Calculated properties

Formula; System; Method; Nearest Ag neighbor distance of the N solute [Å]; N solute charge from Bader analysis [e]; Voronoi volume of the N solute [Å^3]
N at the Σ5 (210)[001] symmetric tilt grain boundary in fcc Ag; most stable site, one solute atom per 0.75 nm²; DFT (r2SCAN); 2.21; -1.01; 12.1